At the transition-state theory on r²SCAN+rVV10 level, the reaction [C5H7O2]* + Ru(chd)(CO)3 → [C5H7O2]Ru(chd)(CO)2* + CO (Ru(chd)(CO)3 = tricarbonyl(1,3-cyclohexadiene)ruthenium) at a full inhibitor layer of acetylacetone (enol) (bound by Hacac + NH2* → C5H7O2* + NH3; 3.4 per nm²) on a-Si3N4 surface bearing 4.3 NH2 groups and 4.3 NH groups per nm² (surface cell area 1.16 nm², p = 10 Pa) (remark: not checked against measurements; its edge-sharing tetrahedra may be unusually reactive; one patch of a glass that a learned potential made; the slab has a lower form; with estimated vibrations) shows a Arrhenius activation energy of desorption of the gaseous product (250 °C) of 0.14 eV, a log10 of the prefactor of desorption of the gaseous product in s⁻¹ (250 °C) of 13.9 and a log10 of the rate constant of desorption of the gaseous product in s⁻¹ (250 °C) of 12.6.
At the HSE06 on r²SCAN geometries level, an O atom (bonded to 1 In, 1 Ga and 2 Zn at 1.90 to 2.26 Å) in a-InGaZnO (In:Ga:Zn = 2:2:1) (quenched, defect-free, sample ID 1) (remark: such values missed their lab check; a learned potential made the glass; the sign means little, as η is near 1) shows a quadrupole coupling C_Q of ¹⁷O of -2.40 MHz.